Computed values

According to transition-state theory on r2SCAN+rVV10, the reaction Si-H* + HfCl4 → Si-HfCl3* + HCl on β-Si3N4(0001) with 6.0 Si-H and 6.0 NH per nm² (1.50 nm² cell, gas at 10 Pa) (remark: this method missed its lab check on sticking probabilities; with estimated vibrations) has a log10 of the pre-exponential factor for the reaction from the adsorbed state in s⁻¹ at 250 °C of 11.4 and a log10[k(250 °C)/s⁻¹] for the adsorbed precursor state reacting of -11.1.

According to CCSD(T)//ωB97X-D3(BJ), the gas-phase dissociative ionization e⁻ + PEt → P + C2H5⁺ + 2 e⁻ (remark: not checked against measurements) has a thermodynamic threshold (T = 0 K) of 10.60 eV.

At the one-shot HSE06 on r2SCAN+rVV10 orbitals and geometries level, a free-standing (110) film of 8 cation layers cut from monoclinic (P21/c) Hf0.5Zr0.5O2 (Hf and Zr in alternate planes, in-plane lattice relaxed, with areas as cut, bare) (remark: not checked against measurements) shows a surface formation energy (mean of both faces) of 1.4 J/m², an E − E(bulk monoclinic P21/c) of 418.5 meV per cation and a ΔE_bulk of the parent phase relative to the m-phase (P21/c) of 0.1 meV per cation.

At the harmonic transition-state theory on RPBE//rev-vdW-DF2 level, the dissociation step *CHC(C)O → *CCO + *CH on O/Rh(211) with 16.9 O atoms per nm² already on the surface (1.07 nm² cell) (remark: the surface itself rearranges; the layer rearranges into a higher form than its reference, and a lower one may exist; an adsorbed state may be short-lived; the layer has a lower arrangement that the search missed; may include a further rebuilding of the surface; the layer is metastable) shows a 200 °C forward rate constant, log10(k/s⁻¹) of 3.5, a 300 °C forward rate constant, log10(k/s⁻¹) of 5.4 and a 400 °C forward rate constant, log10(k/s⁻¹) of 6.7.

According to r²SCAN, Cl trapped at a vacancy of Ni in Ni3Al [Pm-3m] (Cl next to 4 Ni and 4 Al, including the vacancy's formation, Cl taken from Cl2 gas, removed Ni referred to the pure element) (remark: not checked against measurements; run without spin, though r2SCAN would give the crystal moments) has a dissolution energy neglecting zero-point vibrations of 2.25 eV and a zero-point-corrected energy of solution ΔE_sol of 2.28 eV.

According to HSE06 on r2SCAN geometries, an O atom (bonded to 3 In; 2.54 Å from the defect) at an O vacancy holding one H (charge -1; as H on metal; the missing O was bonded to 4 In; nearest metals Ga at 1.6 Å, In at 2.2 Å, In at 2.3 Å, In at 2.6 Å and In at 3.7 Å) in amorphous indium gallium oxide with an atomic In:Ga ratio of 3:1 (remark: such values missed their lab check; a learned potential made the glass; it may ionize in a larger cell; metals trap two of the electrons, and in HSE06 such forms are almost never as stable as charge +1) has a ¹⁷O quadrupole coupling constant (C_Q) of 5.07 MHz.

According to transition-state theory on HSE06-D3(BJ)//r2SCAN+rVV10, the reaction O-H* + MoO2Cl2 → O-MoO2Cl* + HCl at a full inhibitor layer of benzotriazole (bound by benzotriazole + OH* → C6H4N3* + H2O; 2.1 per nm²) on amorphous SiO2 surface with an OH density of 4.1 nm⁻² (1.45 nm² cell, gas at 10 Pa) (remark: not checked against measurements; one patch of a glass that a learned potential made; the slab has a lower form; with estimated vibrations) has an Arrhenius activation energy of the surface reaction starting from the adsorbed state at 400 °C of 1.41 eV, a log10[k(400 °C)/s⁻¹] for the adsorbed precursor state reacting of 2.6, a log10 of the backward rate constant (s⁻¹) at 400 °C of 9.4, an Arrhenius activation energy of the gaseous product's desorption step, 400 °C of 0.42 eV, a log10 k in s⁻¹ for the product desorption step at 400 °C of 11.9 and a log10 of the reaction probability per surface collision at 400 °C of -5.6.

At the r²SCAN level, the F interstitial complexed with the H interstitial (F_i–H_i) in GaN (charge 0, Cs symmetry, atom: the defect's F, with 1 H, 3 Ga and 5 N as neighbours) shows a single-atom spring constant k_max along the stiffest direction with all other atoms clamped of 15.0 eV/Å², a self-force constant along the middle principal axis with the rest of the lattice frozen of 10.6 eV/Å² and an on-site IFC (softest axis, other atoms fixed) of 9.66 eV/Å².

At the RPBE//rev-vdW-DF2 level, the elementary step Al(CH3CH(CH2)CH3)3* + CoCl2* → Al(CH3CH(CH2)CH3)3Cl* + CoCl* on CoAl(110) with mixed Al/Co termination (remark: this method puts whole depositions too far uphill; the program warned about an electronic state) shows a reaction energy at infinite separation of the adsorbed species of -0.49 eV.

According to r²SCAN, a Ga atom (bonded to 4 O; 3.83 Å from the defect) at interstitial H (charge -1; as H on metal; nearest metals Ga at 1.8 Å, In at 2.0 Å, Ga at 2.9 Å, In at 2.9 Å and In at 3.0 Å) in a-InGaZnO4 (remark: such values missed their lab check; a learned potential made the glass; usually not the lowest form at this charge) has a nuclear quadrupole coupling constant C_Q of ⁷¹Ga of 13.9 MHz and a quadrupolar asymmetry of 0.16.

According to rev-vdW-DF2, the conversion of adsorbed MoCl4 and adsorbed aluminum into adsorbed MoCl3 and adsorbed AlCl on Mo(110) (remark: this method puts whole depositions too far uphill) has a reaction energy at infinite separation of the adsorbed species of 0.58 eV.

According to r2SCAN-D4//ωB97X-D3(BJ), the vapor-phase elimination of atomic O from CrO2Br2 to give CrOBr2 (remark: not checked against measurements; the double hybrid and the other functionals disagree) has a bond strength (BDE, 0 K) of 4.73 eV.

According to B2GP-PLYP-D3(BJ)//ωB97X-D3(BJ), the gas-phase dissociative electron attachment e⁻ + Ti(MeCp)F3 → Ti(MeCp)F2⁻ + F (remark: not checked against measurements; a ground state's spin is unsure) has a thermodynamic threshold (T = 0 K) of 4.97 eV.

At the r²SCAN level, B-site Si (Si_B) in cubic BN shows a net atomic charge of Si from Bader analysis, defect charge state +1 of 3.24 e.

At the CCSD(T)//ωB97X-D3(BJ) level, the gas-phase dissociation GeMeCl → GeCl + CH3 (remark: not checked against measurements) shows a bond strength (BDE, 0 K) of 2.71 eV.

At the GGA-PBEsol level, B at the coincidence-site interface joining Rh(111) to TiN(001) (one solute atom per 1.00 nm², matched at 16:11 surface cells, rotated by 4.3°, TiN strained by 2.4% and -0.8%) (remark: the same calculation in r2SCAN missed its lab check; an idealized interface, with no sites tried inside the TiN) shows a Rice-Wang strengthening energy per solute atom (positive = strengthening, negative = embrittling), solute remaining on the TiN surface of 3.19 eV.

According to r2SCAN+rVV10, H2Se over Ru(0001) partly covered by a (2×2) O adlayer of one-quarter monolayer in hcp threefold hollows (coverage 0.99 per nm², reacted: split into SeH (on Ru) and H (on Ru), 1 Se-H bond opened) (remark: not checked against measurements; other products may be lower) has a reactive adsorption energy from the gas (negative if exothermic) of -2.10 eV.

At the HSE06 level, interstitial oxygen in amorphous indium gallium zinc oxide (In:Ga:Zn = 2:3:1) (at a site where it rests at charge 0 as a peroxide ion, with O bonded to In at 2.16 Å, In at 2.26 Å, and O bonded to In at 2.16 Å, In at 2.24 Å) (remark: a learned potential made the glass; not checked against measurements, and a related check on crystals missed; the RPA puts such levels lower in energy; one site in one model) shows a (0/-2) transition level below the conduction band of 1.38 eV.

According to HSE06 on r2SCAN geometries, an O atom (bonded to 4 In; 4.00 Å from the defect) at interstitial H (charge +1; as a hydroxyl; nearest metals In at 2.6 Å, In at 2.6 Å, In at 2.9 Å, In at 3.2 Å and Ga at 3.4 Å) in amorphous indium gallium oxide with an atomic In:Ga ratio of 2:1 (remark: such values missed their lab check; a learned potential made the glass) has a ¹⁷O quadrupole coupling constant (C_Q) of -3.65 MHz.

At the ωB97M-V//PBE0-D3(BJ) level, the gas-phase reaction Ru(EtCp)2 + NH3 → Ru(EtCp)(NH2) + EtCpH (remark: not checked against measurements; the saddle lies below the separated products; the barrier from the reactants' complex may be much higher) shows a Δ‡H (one step, 298 K, from separated reactants) of 239.1 kJ mol⁻¹, a one-step Gibbs activation energy at 298 K and 1 bar with respect to the free reactants of 282 kJ mol⁻¹, a one-step Gibbs activation energy at 500 K and 1 bar with respect to the free reactants of 313 kJ mol⁻¹ and a one-step Gibbs activation energy at 700 K and 1 bar with respect to the free reactants of 343 kJ mol⁻¹.

At the a collision-limit estimate on r2SCAN-D4//PBE0-D3(BJ) level, the gas-phase reaction HfCl2(NH2)2 → HfCl(NH2)2 + Cl (remark: not checked against measurements) shows an upper limit of log10 k∞ (k∞ in s⁻¹) at 200 °C of -40.2, an upper limit of log10 k∞ (k∞ in s⁻¹) at 300 °C of -30.2 and an upper limit of log10 k∞ (k∞ in s⁻¹) at 400 °C of -23.3.

According to GGA-PBEsol, rutile TiO2 with 1 Al for Ti and 1 interstitial H in 8 formula units (lowest arrangement found, (110) film clamped to the lattice of SnO2, space group P1, the ideal rutile cell's axes a ≤ b, single domain at 0 K and fixed strain) (remark: the same calculation in r2SCAN+rVV10 missed its lab check; the cell is polar, so this may be a frozen ferroelectric's response; undoped rutile TiO2 comes out much too soft) has a relative permittivity normal to the film between −1 and +1 MV/cm of 58.8, an induced out-of-plane polarisation at a field of 1 MV/cm, in the stiffer sense of 4.36 μC/cm2 and an out-of-plane W_st at 1 MV/cm (stiffer field polarity) of 2.09 J/cm³.

According to r2SCAN+rVV10, the etch step *Hf + *OH + HCl(g) + H2O(g) → *Hf-Cl + H2O(g) + H2O(g) (HCl turning OH into H2O, with H2O as the proton's relay) on hydroxylated monoclinic HfO2(-111), with 2.3 terminal OH and 2.3 bridging OH per nm² (1.31 nm² cell) has a d_Hf-Cl (new bond, product) of 2.46 Å.

According to harmonic transition-state theory on rev-vdW-DF2, the reaction CH2NH* → CH2* + NH* on Si-terminated PtSi(011) (axes b < a < c) (remark: this method missed its lab check on barriers) has a 200 °C forward rate constant, log10(k/s⁻¹) of -3.6, a 300 °C forward rate constant, log10(k/s⁻¹) of -0.5, a 400 °C forward rate constant, log10(k/s⁻¹) of 1.8 and a log₁₀ of the surface reaction probability per collision from the gas phase at 300 °C of -0.8.